Calculated properties

We ran CCSD(T)//PBE0-D3(BJ) on the gas-phase reaction Ta(nBu)Cl4 → TaHCl4 + C4H8 (C4H8: 1-butene) (remark: not checked against measurements) and found that its ΔH(298 K) of reaction is 115.9 kJ/mol.
When the gas-phase reaction Zn(NEtMe)2 + H2S → Zn(NEtMe)(SH) + HNEtMe is calculated with PBE0-D3(BJ) (remark: not checked against measurements), the ΔH(298 K) of reaction is -81.7 kJ/mol and the entropy of reaction, ΔS_rxn (T = 298 K, P = 1 bar) is 32 J/(mol K).
When the gas-phase reaction WCl5 + cyclo[CH2SiH2CH2SiH2] → W(CH2SiH2CH2SiH2Cl)Cl4 (second reactant: a molecular model of a carbosilane ring of two Si; surface modeled: a low-k organosilicate) is calculated with PBE0-D3(BJ)//ωB97X-D3(BJ) (remark: not checked against measurements; strong spin-orbit coupling is left out), the molar reaction enthalpy Δ_rH at T = 298 K is -113.2 kJ/mol.
When the gas-phase reaction Al(CH3)3 + Si(OH)2(OSiH3)2 → Al(OSi(OH)(OSiH3)2)(CH3)2 + CH4 (second reactant: a molecular model of a geminal silanol; surface modeled: silica) is calculated with PBE0-D3(BJ)//ωB97X-D3(BJ) (remark: not checked against measurements; the new group bends back onto the metal, which a surface may not allow), the molar reaction enthalpy Δ_rH at T = 298 K is -176.7 kJ/mol.
When the bimolecular gas-phase abstraction step SiH3 + TaI5 → SiH3I + TaI4 is calculated with PW6B95-D3(BJ)//ωB97X-D3(BJ) (remark: the same calculation in ωB97M-V missed its lab check on transition metals' reaction enthalpies; strong spin-orbit coupling is left out), the molar reaction enthalpy Δ_rH at T = 298 K is -122.6 kJ/mol.
When the gas-phase reaction Zr(N(CH3)2)4 → Zr(N(CH3)2)3 + N(CH3)2 is calculated with optB88-vdW//PBE0-D3(BJ) (remark: not checked against measurements), the enthalpy change for the reaction at 298 K is 355.1 kJ/mol.
When the gas-phase oxidative addition of SiH4 to Rh(Me-amd)(CO)2 to give RhH(Me-amd)(SiH3)(CO)2 (Me-amd: N,N'-dimethylacetamidinate) is calculated with PBE0-D3(BJ)//ωB97X-D3(BJ) (remark: the same calculation in ωB97M-V missed its lab check on transition metals' reaction enthalpies), the molar reaction enthalpy Δ_rH at T = 298 K is -9.8 kJ/mol.
When the gas-phase reaction Ir(acac)(cod) → Ir(acac) + cod (acac: acetylacetonate, cod: 1,5-cyclooctadiene) is calculated with CCSD(T)//PBE0-D3(BJ) (remark: not checked against measurements), the enthalpy change for the reaction at 298 K is 496.1 kJ/mol.
We ran ωB97M-V//ωB97X-D3(BJ) on the gas-phase abstraction Al(CH3)2Cl + SiH3 → Al(CH3)2 + SiH3Cl and found that its molar reaction enthalpy Δ_rH at T = 298 K is 62.1 kJ/mol, its Gibbs free energy change for the reaction at 100 °C and 1 bar is 63.6 kJ/mol, its Gibbs free energy change for the reaction at 200 °C and 1 bar is 64.0 kJ/mol, its Gibbs free energy change for the reaction at 300 °C and 1 bar is 64.4 kJ/mol and its Gibbs free energy change for the reaction at 400 °C and 1 bar is 64.8 kJ/mol.
When the gas-phase reaction WOF4 → WF4 + O is calculated with r²SCAN-D4//PBE0-D3(BJ) (remark: not checked against measurements), the enthalpy change for the reaction at 298 K is 726.9 kJ/mol.
We ran PW6B95-D3(BJ)//ωB97X-D3(BJ) on the gas-phase ligand exchange Al(CH3CH(CH3)O)(CH3)2 + BH3 → AlH(CH3)2 + BH2OCH(CH3)2 (remark: not checked against measurements) and found that its molar reaction enthalpy Δ_rH at T = 298 K is -19.6 kJ/mol.
We ran ωB97M-V//ωB97X-D3(BJ) on the gas-phase abstraction WBr5 + H → WBr4 + HBr (remark: this method missed its lab check on transition metals' reaction enthalpies; strong spin-orbit coupling is left out) and found that its molar reaction enthalpy Δ_rH at T = 298 K is -198.2 kJ/mol, its Gibbs free energy change for the reaction at 100 °C and 1 bar is -211.0 kJ/mol, its Gibbs free energy change for the reaction at 200 °C and 1 bar is -213.7 kJ/mol, its Gibbs free energy change for the reaction at 300 °C and 1 bar is -216.1 kJ/mol and its Gibbs free energy change for the reaction at 400 °C and 1 bar is -218.1 kJ/mol.